First-principles data

Crystal, Space group, System, Theory, LDA decomposition energy (compound minus competing-phase mixture) [meV/atom]
SrCu9Zn4, I4/mcm, compare: mixture, LDA against the same mixture relaxed again, -1